First-principles data

overlayer of CHC species on the ScSi(010) slab terminated by both Sc and Si atoms (bulk axes c < a < b), lateral cell area: 1.16 nm²; rev-vdW-DF2 (remark: the surface itself rearranges; at best metastable in rev-vdW-DF2); work function at an adsorbate density of 9.5 nm⁻² 4.08 eV; average Bader charge per adsorbate at a coverage of 9.5 nm⁻² -1.31 e
amorphous InGaZnO_x (In/Ga/Zn molar ratio 4/2/3), Zn atom (bonded to 3 O at 1.89 to 1.98 Å), defect-free, melt-quenched sample 3; r²SCAN (remark: such values missed their lab check; a learned potential made the glass); ⁶⁷Zn C_Q 48.0 MHz; electric field gradient asymmetry parameter 0.35
Fe(CO) + I channel of gas-phase FeI(CO) dissociation; ωB97M-V//ωB97X-D3(BJ) (remark: not checked against measurements; a ground state's spin is unsure); bond cleavage energy at 0 K 3.73 eV
Cu in Fm3̄m, No. 225, N-O pair (interstitial N and interstitial O), supercell of 108 sites, d(N–O) = 4.34 Å, no host neighbors in common, CN(N–Cu) = 6, CN(O–Cu) = 6; RPBE on rescaled r²SCAN geometries (remark: not checked against measurements; may not be converged with the k-mesh); binding energy Eb (positive values indicate an attractive interaction) 0.010 eV
Au in Fm3̄m, No. 225, substitutional In (InAu); RPBE + defect scattering theory; specific residual resistivity (dilute limit) 1.15 μΩ cm per at.%
clean molybdenum (110) surface, reaction MoOF4 → MoOF3* + F* at a full inhibitor layer of acetylacetone (enol) (bound by Hacac → C5H7O2* + ½ H2; 3.3 per nm²), slab cell with a surface area of 1.54 nm²; r²SCAN+rVV10 (remark: not checked against measurements; other bonds change too); ΔE_rxn (separated reactants → adsorbed products) -1.30 eV
reaction Ti(HI)N* → TiN* + HI* on N/Ti-terminated TiN(100); RPBE//rev-vdW-DF2 (remark: this method puts whole depositions too far uphill); ΔEr (each adsorbed species calculated separately) 0.50 eV
the aqueous conversion of [Cu(CN)2(H2O)2]⁻ (roughly seesaw, singlet, ligand bound by 2 C) to [Cu(CN)2]⁻ (linear, singlet, ligand bound by 2 C), balanced by liquid water; ligand, in any protonation state: cyanide; r²SCAN-D4/SMD//B3LYP-D4 with no outer waters (remark: not checked against measurements); standard Gibbs energy change at 25 °C -7.0 kJ mol⁻¹
SiO₂ on a Si(001) substrate (model #2), Si dangling bond (backed by three Si, a model of the Pb1 centre) near the interface, 1.1 Å into the Si from interface 2, total charge 0, reaction: Si• + H2 → Si-H + H; r²SCAN + transition-state theory with a kT/h prefactor (remark: one path at one site in one model; the released atom ends up bonded, not free; the same calculation in HSE06 missed its lab check); decadic logarithm of the forward rate constant in 1/s, corrected for zero-point energy, at 125 °C 1.8; decadic logarithm of the forward rate constant in 1/s, corrected for zero-point energy, at 400 °C 6.6; log10 of the backward rate constant in s⁻¹, including ZPE correction, at 125 °C 6.7; log10 of the backward rate constant in s⁻¹, including ZPE correction, at 400 °C 9.5
clean cobalt (0001) surface, reaction Ru(EtCp)(NC4H4) → Ru(EtCp)* + NC4H4* (Ru(EtCp)(NC4H4) = (ethylcyclopentadienyl)(pyrrolyl)ruthenium), slab cell with a surface area of 0.84 nm²; optB88-vdW//r²SCAN+rVV10 (remark: r2SCAN+rVV10 missed its lab check on barriers; crowded by its periodic images; from a constrained structure, not a true saddle; the adsorbed molecule has a nearly broken bond); activation energy Ea referenced to the adsorbed state 0.90 eV
wurtzite GaN co-doped with Ca (25% of cation sites) and Hf (25% of cation sites), fully relaxed, single Ga₂₄Ca₁₂Hf₁₂N₄₈ SQS, single domain; LDA (remark: not checked against measurements); elastic constant C11 220 GPa; elastic constant C12 130 GPa; elastic constant C13 116 GPa; elastic constant C33 155 GPa; elastic constant C44 62 GPa
Si, Ti interstitial (Tiᵢ), charge +2, spin 1, about C3v symmetry, nucleus: Si with 4 Si at 2.34 to 2.47 Å and 1 Ti at 2.48 Å, 2.48 Å from the atom with the most spin, mean of 3 alike; r²SCAN on HSE06 geometries (remark: the isotropic part lacks core polarization); A_iso(²⁹Si) 14.9 MHz; anisotropic ²⁹Si hyperfine constant b (A∥ = a + 2b) -1.44 MHz
AlN(0001) with three NH₂ and one NH₃ per four surface Al atoms, reaction N-H* + HfCp2Me2 → N-Hf(C5H5)2Me* + CH4 (HfCp2Me2 = bis(cyclopentadienyl)dimethylhafnium), at a gas pressure of 10 Pa, in a 1.00 nm² simulation cell; transition-state theory on r²SCAN+rVV10 (remark: this method missed its lab check on sticking probabilities; a higher saddle may lie on the way; an approximate top, which may be no true saddle; the polar slab has an unscreened field; the saddle may be that of another motion; with estimated vibrations); kB T² d ln k/dT for the reaction from the adsorbed state at 250 °C 2.23 eV; log10(A / s⁻¹) for the reaction from the adsorbed state at 250 °C 11.9; log10 of the surface reaction rate constant relative to the adsorbed state, k in s⁻¹, T = 250 °C -9.6; common logarithm of the rate coefficient for the reverse process (per second) at 250 °C -5.8; log10 γ (γ = reaction probability per collision) at 250 °C -21.3
GaAs, Sb atom occupying an As lattice site (SbAs), charge-neutral; HSE06; interatomic separation r(Sb-Ga) for the 4 Ga atoms closest to Sb 2.58 Å; k_stretch(Sb–Ga) for the 4 nearest Ga atoms 6.8 eV/Å²
surface reaction Al(CH₃)₂(ads) + TiCl₄(ads) → Al(CH₃)₂Cl(ads) + TiCl₃(ads) on Al-terminated Al₃Ti(110); r²SCAN+rVV10//rev-vdW-DF2 (remark: the same calculation in rev-vdW-DF2 missed its lab check; may include the slab's own magnetism; further bonds break past the saddle); energy barrier measured from the isolated adsorbed reactants 0.50 eV
interstitial H near the Si₄O₅N₂/Si(001) interface, 0.9 Å deep in the Si from interface 1, bonds to 1 N at charge +1 vs. 1 Si at charge -1; HISS (remark: one site in one model; one charge is only metastable; a lower state of another sort isn't counted; its depth differs with its charge; the same calculation in HSE06 missed its lab check); +1/0 CTL with respect to the VBM of Si 1.98 eV